1. F on N's site with added H near the interface of Al2O3 on GaN(0001), distance from interface 1 0.4 Å, within GaN, (0001) Ga-face in contact with Al₂O₃: hybrid DFT (HSE06) (remark: one site in one model; not checked against measurements) energy required to remove the H atom to a free neutral atom at fixed defect charge +2 1.24 eV, energy required to remove the H atom to a free neutral atom at fixed defect charge +1 2.90 eV, binding energy relative to an isolated H atom (positive if bound) with the Fermi level at the valence band maximum of GaN 3.56 eV, energy gain on capture of a neutral H atom from vacuum (Fermi level at the centre of the GaN gap, positive if exothermic) 1.95 eV